{"formula": "rhombohedral GaScO3", "sg": "R-3", "xc": "MACE-MPA-0 (machine-learned potential)", "total energy with respect to the R3c-ordered phase [meV/atom]": 18.90}
{"formula": "rhombohedral AlGaO3", "sg": "R3", "xc": "DFT (LDA)", "remark": "doubtful: it includes the strain energy of another functional's geometry", "total energy with respect to the R3c-ordered phase [meV/atom]": 6.733}